Calculated properties

Calculations on Y3RuZn8 [R3m, No. 160] with r2SCAN meta-GGA yield an interband ε2 (3 eV) of 14 and an interband ε2 (5 eV) of 7.9.